Calculated properties

With Meep, on r2SCAN, we obtain for IrW2B2 in Pnnm, No. 58 a contrast of the mask's dense lines of 94.4 % and a mask's difference in best focus between two pitches of 5.6 nm.

With r2SCAN+rVV10, we obtain for In4SeS4 in C2/m, No. 12 a formation energy of -0.7 eV per atom.

With r2SCAN+rVV10, we obtain for PbSe4 in P1 a magnetic moment of 0.0 μB per atom.

With r2SCAN, we obtain for a Sn2Mg6Sb(11-21) slab in P-3m1, No. 164 a surface energy of 0.5 J/m².

With strained cells' stresses (r2SCAN), we obtain for Ag2HgSiTe4 in Pc (temperature: 600, bands: hse06, carriers: electrons, doping: 19) a longitudinal modulus, as AMSET was given it of 62 GPa.

Calculations on GeO2 in Pa-3, No. 205 (temperature: 300, bands: hse06, carriers: electrons, doping: 19) with AMSET (r2SCAN's bands fitted to HSE06's, with spin-orbit coupling) yield a Seebeck coefficient with 10¹⁹ electrons per cm³ at 300 K by AMSET of -94 μV/K, a peak power factor with electrons at 300 K by AMSET of 5.0 μW/(cm K²), a peak power factor with electrons at 300 K by AMSET along the best axis of 5.0 μW/(cm K²), a ratio of the best axis's peak power factor with electrons at 300 K by AMSET to the worst axis's at that doping of 1.0 and a peak figure of merit with electrons at 300 K for an assumed lattice of 0.14.

With phonons alone in PBEsol, with the spins held in order, at 300 K, we obtain for Rh2MnSc in P4/mmm, No. 123 a phonon-limited resistivity at 300 K of 8.29 μΩ cm and a phonon-limited mean free path of electrons at 300 K of 34.1 nm.

With r2SCAN, we obtain for SnMg6Ca3GeSi3 in P63, No. 173 a bulk modulus of 53 GPa.

Calculations on a WTa(101) slab in P4/nmm, No. 129 with r2SCAN yield a work function of 4.4 eV.

With r2SCAN, we obtain for a MgK4S3(20-1) slab in C2/m, No. 12 an ionization energy of 3.3 eV.

Calculations on Au2ZnCdCs2Te4 in C222, No. 21 with r2SCANh, of the electrons alone, at long wavelengths yield a birefringence of 0.369 and a refractive index of 2.336.

With r2SCAN, we obtain for Li10Au3Ge3Te2 in R3m a bulk modulus of 44 GPa.

With Boltzmann equation in r2SCAN, we obtain for GaNiTa in F-43m, No. 216 (temperature: 300) a mean lattice thermal conductivity in r2SCAN at 300 K of 27.5 W/(m K), a lattice thermal conductivity in its worst direction at 300 K by the Boltzmann equation in r2SCAN of 27.50 W/(m K), a ratio of the best direction's lattice thermal conductivity to the worst's at 300 K by the Boltzmann equation in r2SCAN of 1.00, a mean width of the phonons, as a share of their frequency, at 300 K by the Boltzmann equation in r2SCAN of 0.47 % and a share of the lattice thermal conductivity that is tunnelling between modes at 300 K by the Boltzmann equation in r2SCAN of 0.18 %.

With r2SCAN, from the Fermi surface, we obtain for Sn4Sb3 in R-3m, No. 166 a mean plasma frequency in r2SCAN of 5.59 eV.

With r2SCAN, we obtain for a B4C(010) slab in Cm, No. 8 a surface energy of 3.8 J/m².

With r2SCAN, we obtain for MgTi4N4 in I4/mmm (spin-orbit: if heavy) a resistivity at 300 K of a square wire 8 nm wide in r2SCAN, with any correction for spin-orbit coupling of 26.6 μΩ cm.